Calculated properties

* lanthanum osmium zinc carbide LaOs$_{2}$Zn$_{2}$C (P4/mmm): DFT-PBEsol near-Fermi-level density of states (DOS, window half-width ≈ 0.2 eV) 0.545 states/eV per atom, G$_{VRH}$ 103.0 GPa, isotropic Young's modulus in the Voigt–Reuss–Hill (VRH) scheme 259.9 GPa, C$_{11}$ 414.1 GPa, C$_{12}$ 110.3 GPa, C$_{13}$ 95.74 GPa
* Ge$_{2}$Sb$_{2}$Se$_{5}$ (P$\bar{3}$m1), uniaxially strained by -0.5% along [1$\bar{1}$00]: rev-vdW-DF2 V/N 25 Å3/atom
* B$_{2}$NP (I$\bar{4}$2d): GLLB-SC m$_{h}$* (harmonic average over directions) 0.982 m₀
* Nb4Cr2IrRh (P4/mmm): PBEsol+SOC near-Fermi-level density of states (DOS, window half-width ≈ 0.2 eV) 0.721 states/eV per atom
* MgCu2F8 (I422): hybrid DFT (HSE06) lattice parameter a 5.210 Å, lattice parameter c 9.540 Å, ρ 3.891 g/cc, average nearest-neighbour interatomic distance 1.796 Å
* Cu3AsSe4 (P-43m), -1% uniaxial strain along [001]: DFT-PBEsol V/N 21 Å3/atom
* Al2 Lu1 O6 Y1 (P3̄m1), in the YLuSc₂O₆ lattice: hybrid DFT (HSE06) calculated direct band gap 4.619 eV
* lanthanum aluminum oxide La$_{6}$Al$_{2}$O (Fm$\bar{3}$m): MACE-MPA-0 (machine-learned potential) V/N 28 Å3/atom